Calculated properties

At the r2SCAN hyperfine tensors level, the NV⁻ center with two Ge cap atoms in 3C-SiC containing 2.955% ¹³C and 0.5% ²⁹Si under (0, +0.6, 0)% strain shows a nuclear memories per centre of 0.461.

At the r2SCAN hyperfine tensors level, the negatively charged NV center in diamond with back-site silicon, a strain of (+0.5%, +0.5%, 0%) and isotopic abundances of 0.555% ¹³C and 10% ²⁹Si shows a nuclear memories per centre of 0.313.

According to r2SCAN hyperfine tensors, the NV⁻ center in 3C-SiC with 3% ¹³C and 0.58% ²⁹Si under (+1.2, +1.2, 0)% strain has a nuclear memories per centre of 0.493.